Calculated properties

formula	system	method	remark	reaction energy of the ligand's uptake [eV]
fluorinated α-Al2O3(0001), with 15.3 F per nm²	reaction Al(CH3COO)* + F* + CH3COOH(g) → Al(CH3COO)2* + HF(g) at a top Al atom (originally bonded to 3 O and 3 F), 1.37 nm² cell	RPBE//r²SCAN+rVV10	not checked against measurements	1.03